- WMo (space group Cmmm), (100) surface, 9.4 Å film: PBEsol γ_surf 4.0 J/m²
- HfZrC2 (space group P4/mmm), (110) slab, 11.5 Å thick film: rev-vdW-DF2 (remark: doubtful: it includes the strain energy of another functional's geometry) γ_surf 2.0 J/m²
- WMo2 (space group Cmmm), (010) slab, 6.6 Å thick film: r2SCAN+rVV10 (remark: doubtful: it includes the strain energy of another functional's geometry) γ_surf 3.7 J/m²
- CoPd (space group R-3m), (11-20) slab, 6.7 Å thick film: MACE-MPA-0 (machine-learned potential) γ_surf 1.7 J/m²